Simulation summary

crystal; space group; system; functional; result
MnCrB2; Amm2; -; PBEsol; "mean density of states in a window of roughly ±0.2 eV centred on E_F 0.686 states/eV per atom; mean carrier speed at the Fermi energy 2.796 10⁵ m/s; near-E_F spin polarization 16.28 %; highest spin moment of any atom 1.499 μ_B"
Cd₄SnSe₅ (cadmium tin selenide); I4/mmm; uniaxially strained by +1% along [110]; HISS; "mean density of states in a window of roughly ±0.2 eV centred on E_F 0.074 states/eV per atom; energy relative to the unstrained structure 0.731 meV atom⁻¹; uniaxial normal stress (compression negative) 0.976 GPa"